crystal; system; functional; remark; result
corundum (Al₂O₃); Al-site Rh (Rh_{Al}), charge -2, spin 1, about C3 symmetry, nucleus: Al with 6 O at 1.81 to 2.08 Å, 2.75 Å from the atom with the most spin, mean of 3 alike; DD-PBE0 on HSE06 geometries; the isotropic part lacks core polarization; "isotropic component of the aluminum-27 hyperfine interaction -2.35 MHz; ²⁷Al dipolar hyperfine coupling b (A∥ = a_iso + 2b) 0.79 MHz"
AlN; pair made of Al-site Ge and Al-site Ge (Ge_{Al}–Ge_{Al}), charge -1, spin 1/2, about Cs symmetry, nucleus: N with 3 Al at 1.86 to 1.89 Å and 1 Ge at 2.03 Å, 4.34 Å from the atom with the most spin, mean of 2 alike; DD-PBE0 on HSE06 geometries; this charge is never the stable one; "¹⁴N isotropic hyperfine coupling constant 18.8 MHz; axial part b of the ¹⁴N hyperfine interaction (A∥ = a_iso + 2b) 1.85 MHz; ¹⁴N nuclear quadrupole coupling constant 1.18 MHz; net unpaired spin inside the atomic Voronoi polyhedron 0.040 electrons"